Calculated properties

CsPdBr3 [C2/m], (010) surface, 5.4 Å film
functional: GGA-PBEsol
surface energy: 0.0 J/m²

Mg2Cd3S5 [Imm2], (010) surface, 10.2 Å film
functional: r²SCAN
surface energy: 0.6 J/m²

Cl4 H1 Na5(11-20) surface [#166], film 5.8 angstroms in thickness
functional: PET-OMat-S+D3(BJ) (machine-learned potential)
surface energy: 0.5 J/m²

C1 Cd1 N2(11-20) surface [#166], film 15.9 angstroms in thickness
functional: HSE
surface energy: 0.4 J/m²